Compound; Symmetry; Method; Mean atomic volume [Å^3/atom]
BaLu₂Hf₄S₁₂; No. 12; r2SCAN+rVV10; 27.1
Ag₂Hg₂TiF₁₈; No. 147; r2SCAN+rVV10; 13.7
ordered Sr₀.₅Ca₀.₅WO₄; No. 2; HSE; 17.6
Ce₂AlN₃; No. 15; r²SCAN; 14.7
NiRhTaTe₂; No. 62; r²SCAN; 21.3
Zn2OH(OH); Pmn21; r2SCANh; 10.7
HfFe6Sn6; P6/mmm; r²SCAN; 17.0
Na₂Ra₃HgAs₂S₂; No. 164; r2SCANh; 33.6
HfTaIr₆; No. 225; r²SCAN; 15.0
Mg₄Ti₃O₁₀; No. 2; HSE; 10.9
Ag3As2O7; P-421m; r²SCAN; 15.6
Y₁₄H₃O₁₄F₁₁; No. 146; r²SCAN; 13.1